DFT-r2SCAN run on Al (space group Fm-3m), Y migration by the vacancy mechanism, on Al's site, paired with a vacancy of Al (remark: not checked against measurements) finished: activation energy for migration in three dimensions = 0.64 eV, energy of the highest solute–vacancy exchange transition state above the lowest-energy solute–vacancy pair = 0.44 eV, solute–vacancy binding energy (positive = attractive) = 0.22 eV
ωB97X-D3(BJ) run on gaseous Ta(N(CH3)2)(CH3)2Cl2 finished: permanent electric dipole moment (μ) = 3.00 D
r2SCAN+rVV10 + harmonic transition-state theory run on intact Al–Sn bond near the interface of amorphous Al2O3 on a SnO(001) substrate, 0.7 Å into the SnO from interface 1, total charge 0, reaction: Al-Sn + HCl → Al-Cl + H-Sn (remark: one path at one site in one model; only H's modes are counted; no tunnelling; not checked against measurements) finished: kf,H/kf,D at 125 °C = 2.1, kf,H/kf,D at 400 °C = 1.7, H/D KIE for the reverse step at 125 °C = 2.2, H/D KIE for the reverse step at 400 °C = 1.7
r2SCAN+rVV10//rev-vdW-DF2 run on solid SeOF2, molecular crystal, space group Pca21, 4 formula units per primitive cell (remark: the same calculation in rev-vdW-DF2 missed its lab check on differences between like compounds; the crystal's bond lengths may be wrong, to judge by measurements) finished: magnitude of the static lattice energy (vibrations neglected) = 77.0 kJ mol⁻¹, solid-to-gas enthalpy change at 298 K = 72.3 kJ mol⁻¹
r2SCAN molecular dynamics run on rearranged form of amorphous SiO2 with F, one impact of a neutral 5 eV Cl atom, incident along the normal, on a line that passes 0.56 Å from F 1.4 Å below the top and 0.92 Å from Si 2.3 Å below the top, slab at 0 K (remark: the total energy wasn't well conserved; one trajectory, not a mean; a learned potential made the glass) finished: residual kinetic energy of the retained atoms when the run ends at 412 fs = 1.30 eV, end-of-run PE gain (after 412 fs) = 0.97 eV, total energy absorbed by the damping that represents the bulk at the final time of 412 fs = 1.75 eV
transition-state theory on RPBE//r2SCAN+rVV10 run on H-covered Ge(111), reaction Si2Cl6(g) + H* → SiCl3* + SiHCl3(g) (exchange with a surface group; the two bonds swap partners) at a surface Ge atom, 1.25 nm² cell (remark: not checked against measurements) finished: log10 of the reaction rate per free site in s⁻¹ from the gas at 1 Torr and 300 °C = -27.5, log10 of the reaction rate per free site in s⁻¹ from the gas at 1 Torr and 400 °C = -23.2, log10 of the reaction rate per free site in s⁻¹ from the gas at 1 Torr and 500 °C = -20.1
DFT-HSE06 run on ordered Hf0.5Zr0.5O2 (space group Pc), W on the Hf site, polar orthorhombic phase, Hf and Zr in alternate (001) planes, charge -2, spin 1, about C1 symmetry, nucleus: Hf with 7 O at 2.06 to 2.24 Å, 3.29 Å from the atom with the most spin (remark: hardly checked against measurements for such a metal; this charge is never the stable one; the isotropic part lacks core polarization) finished: Hf-177 isotropic HFCC = 3.00 MHz, ¹⁷⁷Hf anisotropic hyperfine parameter b (A∥ = a + 2b) = 0.34 MHz
r2SCAN+rVV10 with HSE06 band edges run on alpha-MoO3 (space group Pnma), interstitial W, with the pure elements as reservoirs (remark: a lower state may be missing; an unsure finite-size correction; not checked against measurements) finished: defect formation energy E^f for a mid-gap Fermi level = -4.21 eV, most stable charge state with the Fermi level at midgap = 5 e
r2SCAN+rVV10 on rescaled r2SCAN geometries run on hexagonal Ti3SiC2 (space group P6_3/mmc), bound H–vacancy pair, with the vacancy on the Ti site,, H at V_Ti, lowest-energy of the inequivalent Ti sites, CN = 3 Ti, one Si shifted from its own sublattice to an Ti site, E_f of V_Ti included, μ_H from H2 gas, μ_Ti from pure Ti (remark: not checked against measurements) finished: E_sol (no ZPE) = 4.08 eV, solution energy with zero-point vibrational energy (ZPVE) evaluated at the r2SCAN level = 4.15 eV
optB88-vdW//rev-vdW-DF2 run on formation of N(CH3)2* and NH2* from (CH3)2NNH2* on molybdenum (110) precovered with CO at an areal density of 10.7 × 10¹⁴ cm⁻², A = 1.12 nm² (remark: the same calculation in rev-vdW-DF2 missed its lab check on clean surfaces' barriers; any barrier to entering the layer is left out) finished: ETS relative to the gas-phase reactant = -0.02 eV
binary-encounter-Bethe (BEB) theory on G0W0 levels//ωB97X-D3(BJ) run on gaseous PF3, name: phosphorus trifluoride (remark: not checked against measurements) finished: total cross section for ionization by electron impact at 15 eV = 0.184 Å², total cross section for ionization by electron impact at 20 eV = 0.869 Å², total cross section for ionization by electron impact at 30 eV = 2.74 Å², total cross section for ionization by electron impact at 50 eV = 4.78 Å², total cross section for ionization by electron impact at 70 eV = 5.63 Å², total cross section for ionization by electron impact at 100 eV = 6.00 Å²
r2SCAN+rVV10 on rev-vdW-DF2 geometries run on adsorbate-free Ru(0001) surface, ordered monolayer of the alkyne C12H5F17 (R-C≡CH → RCC* + ½ H2, R = 1H,1H,2H,2H-perfluorodecyl) (remark: this kind of calculation missed its lab check) finished: coverage Γ of lowest E per molecule (tested at 2.27, 2.65 and 3.17) = 2.65 molecules/nm²
PBEsol on HSE06 geometries run on wurtzite GaN, K on the Ga site, charge +1, spin 3/2, about Cs symmetry, nucleus: N with 3 Ga at 1.94 to 1.96 Å and 1 K at 2.36 Å, with the most spin, mean of 3 alike (remark: a state with opposed spins is lower; the ground state is unsure) finished: isotropic part of the nitrogen-14 hyperfine tensor = 6.21 MHz, nitrogen-14 anisotropic hyperfine parameter (A∥ − a)/2 = 9.63 MHz, ¹⁴N quadrupole coupling constant e²qQ/h = 2.12 MHz, Voronoi atomic spin population ρ = 0.616 electrons
DFT-HSE06 run on Si dangling bond (backed by two C and one N) with an added Cl near the nitrided SiO2/4H-SiC(11-20) interface, 0.7 Å on the 4H-SiC side of interface 1 (remark: one site in one model; shallow levels aren't counted; a lower structure may be missing; includes a wider rearrangement of the stack) finished: stable charge state across the 4H-SiC band gap = 0.00 e
RPBE run on threefold-coordinated Si atom bonded to two N and one O, close to the Si4O5N2/Si(001) interface, 4.1 Å into the amorphous Si4O5N2 from interface 1, total charge 0, reaction: Si-H + HCl → Si-Cl + H2 (remark: one path at one site in one model; not checked against measurements) finished: E(initial) w.r.t. isolated passivated site (q = 0) + gas-phase HCl = 1.31 eV, saddle-point energy measured from the neutral passivated site and a gas-phase HCl molecule at infinite separation = 1.92 eV, EFS relative to isolated neutral passivated site + HCl(g) = 1.11 eV, ΔE of reaction, isolated reactants to isolated products = 1.01 eV
DD-PBE0 on HSE06 geometries run on monoclinic HfO2, Sn on the Hf site neighboring Zr on the Hf site, charge -1, spin 1/2, about C1 symmetry, nucleus: Sn with 6 O at 2.07 to 2.36 Å, part of the defect and with the most spin (remark: this charge is never the stable one; the isotropic part lacks core polarization) finished: isotropic component of the tin-119 hyperfine tensor = -25472 MHz, anisotropic ¹¹⁹Sn hyperfine coupling constant b (A∥ = a + 2b) = -67.3 MHz
DFT-HSE06 run on dangling O bond (one Ge back-bond) in the near-interface region of GeO2 on Ge(111), d_int = 5.3 Å (in a-GeO2, from interface #2) (remark: one site in one model; shallow levels aren't counted) finished: equilibrium charge state for any Fermi level position in the Ge gap = -1 e
DFT-r2SCAN run on missing O atom near the interface of amorphous ZrO2 with amorphous Al2O3, 5.2 Å from interface 1 in a-Al2O3, coordinated by 3 Al (remark: one site in one model; shallow levels aren't counted; a nearby site is lower; a lower state of another sort isn't counted; a lower structure may be missing) finished: stable defect charge at EF − EV = 0, with EV that of a-ZrO2 = 2 e, equilibrium charge state at EF = EC in a-ZrO2 = 0.00 e
HSE06 on r2SCAN+rVV10 geometries run on heavily P-doped γ-InSe (R3m), [P] = 5.3×10²⁰ cm⁻³ (3.12% of Se sites), bulk layered crystal, periodic neutral dopants, site beside 3 In (lower half of its layer, along z), undoped r2SCAN+rVV10 lattice, site symmetry 3m, no SOC (remark: not checked against measurements; another form is close in energy, and other methods may prefer it) finished: spectral weight of the unfolded band at the Fermi surface = 69 %, phosphorus admixture in the band at the Fermi energy = 15 %, host band weight on the substitution site before doping (at the Fermi surface) = 2.2 %
dielectric-dependent r2SCAN hybrid on r2SCAN geometries run on cubic Si (space group Fd-3m), La interstitial at the 90° Shockley partial dislocation, Burgers vector 1/6⟨112⟩, line along ⟨110⟩, glide plane (111), core structure: glide set, with the single-period reconstruction, one defect per 15.4 Å of line (remark: the same calculation in r2SCAN missed its lab check; the clean core has a lower form, which was corrected for) finished: binding energy to the dislocation in charge state +1 (positive = attractive) = 2.91 eV
RPBE run on F diffusion along the coincidence interface of Rh(111) with Ti-terminated TiN(111), matched at 16:13 surface cells, rotated by 13.9°, TiN strained by -0.4% and -0.4% (remark: the same calculation in r2SCAN missed its lab check; an idealized interface) finished: ΔE_seg (reference: most stable solute site in bulk Rh, negative = segregation favored) = -2.03 eV
DD-r2SCAN run on β-Ga2O3 (space group C2/m), Co on the Ga site, Ga site with O coordination number 6 and average bond distance 2.00 Å, supercell moment 0 μB for charge 0, 1 μB for charge -1, metastable atomic arrangement for charge -1 (remark: the spin is unsure; a lower electronic state was found; such values missed their lab check) finished: E_rel (q = 0, from the q = -1 geometry) = 1.51 eV, Huang–Rhys factor for lattice relaxation after the charge-state change -1 → 0, evaluated in charge state 0 = 26, effective phonon frequency ħΩ for charge state 0 in the 0/-1 configuration coordinate diagram = 54 meV, E_rel (q = -1, from the q = 0 geometry) = 1.50 eV, Huang–Rhys factor for lattice relaxation after the charge-state change 0 → -1, evaluated in charge state -1 = 30, effective phonon frequency ħΩ for charge state -1 in the 0/-1 configuration coordinate diagram = 46 meV
PBEsol on r2SCAN+rVV10 geometries run on wurtzite Al0.67Sc0.33N(0001) film sandwiched between two Pt(111) electrodes under short-circuit boundary conditions, 8 cation planes thick, ordered alloy with zigzag chains of the rarer cation, fcc Pt strained to fit the film, abrupt single-domain model, with Nb in place of the metal of the electrode's first plane at its top interface (remark: not checked against measurements; an electrode reconstructed; such voltages were far off in lab checks, mostly with the wrong sign) finished: built-in voltage Vbi (top minus bottom electron barrier, D = 0) = -0.70 V
DFT-r2SCAN run on regular Si-N bond near the interface of nitrided SiO2 on the Si(001) surface, 0.0 Å into the amorphous SiO2 from interface 2, total charge 0, reaction: Si-N + H2 → Si-H + H-N (remark: one path at one site in one model; not checked against measurements) finished: initial-state energy on the reaction path, measured from the bare neutral site and isolated H2 = 0.53 eV, apparent activation energy relative to the separated neutral site and gas-phase H2 = 2.23 eV, relative energy of the final state (zero: separated neutral site and H2 gas molecule) = 1.12 eV